{"formula": "appearance of I⁺ from gas-phase ICl under electron impact (co-products: Cl + 2 e⁻)", "xc": "r2SCAN-D4//ωB97X-D3(BJ)", "remark": "not checked against measurements", "thermodynamic energy threshold E_thr at 0 K [eV]": 12.49}